Calculated properties

- gaseous CaCl2, name: calcium dichloride: binary-encounter-Bethe (BEB) theory on G0W0 levels//ωB97X-D3(BJ) (remark: not checked against measurements) Maxwellian EII rate coefficient at kT_e = 2 eV 3.5e-16 m³/s, Maxwellian EII rate coefficient at kT_e = 3 eV 3e-15 m³/s, Maxwellian EII rate coefficient at kT_e = 5 eV 1.9e-14 m³/s, Maxwellian EII rate coefficient at kT_e = 10 eV 8.9e-14 m³/s
- gaseous InPhCl2, name: dichloro(phenyl)indium: binary-encounter-Bethe (BEB) theory on G0W0 levels//ωB97X-D3(BJ) (remark: not checked against measurements) Maxwellian EII rate coefficient at kT_e = 2 eV 6.3e-16 m³/s, Maxwellian EII rate coefficient at kT_e = 3 eV 5.2e-15 m³/s, Maxwellian EII rate coefficient at kT_e = 5 eV 3.4e-14 m³/s, Maxwellian EII rate coefficient at kT_e = 10 eV 1.7e-13 m³/s
- gaseous GaCl3(CO), name: carbonyltrichlorogallium: binary-encounter-Bethe (BEB) theory on G0W0 levels//ωB97X-D3(BJ) (remark: not checked against measurements) Maxwellian EII rate coefficient at kT_e = 2 eV 2.3e-16 m³/s, Maxwellian EII rate coefficient at kT_e = 3 eV 2.4e-15 m³/s, Maxwellian EII rate coefficient at kT_e = 5 eV 1.8e-14 m³/s, Maxwellian EII rate coefficient at kT_e = 10 eV 1e-13 m³/s
- gaseous GeH2(tBu), name: (tert-butyl)dihydridogermanium: binary-encounter-Bethe (BEB) theory on G0W0 levels//ωB97X-D3(BJ) (remark: not checked against measurements) Maxwellian EII rate coefficient at kT_e = 2 eV 6e-16 m³/s, Maxwellian EII rate coefficient at kT_e = 3 eV 4.2e-15 m³/s, Maxwellian EII rate coefficient at kT_e = 5 eV 2.5e-14 m³/s, Maxwellian EII rate coefficient at kT_e = 10 eV 1.2e-13 m³/s